Q: What does RPBE give for pseudomorphic V on W(110) (remark: the same calculation in r2SCAN+rVV10 missed its lab check on wetting)?
A: The energy per atom to add ML 1, referenced to strain-free bulk metal (negative if wetting) is -0.33 eV, the energy per atom to add ML 2, referenced to strain-free bulk metal is -0.09 eV, the energy per atom to add ML 3, referenced to strain-free bulk metal is 0.00 eV, the γ(1 ML/substrate) − γ(bare substrate), with μ<sub>metal</sub> = E<sub>bulk</sub> is -0.74 J/m2, the adsorption energy per atom of the first monolayer, free-atom reference (positive = exothermic) is 5.17 eV and the energy per atom to bury the first monolayer beneath the top substrate layer is 0.04 eV.